DFT results

PBEsol gives the (001) surface of Nb4GeSe8 in F-43m (15.6 Å film) a work function of 4.7 eV.